crystal	space group	case	method	result
TiPtCu₄	#216	under +3% shear between [110] and [001]	r2SCAN	avg. NN distance rNN 2.489 Å; minimum distance from Pt to its nearest neighbors 2.760 Å; longest Pt–neighbour distance in the first coordination sphere 2.979 Å
Hf₂VSSe₅	#156	at the lattice parameters of Hf₂SnSSe₅	r2SCAN+rVV10	avg. NN distance rNN 2.616 Å; average V-site bond length (6 nearest neighbors) 2.573 Å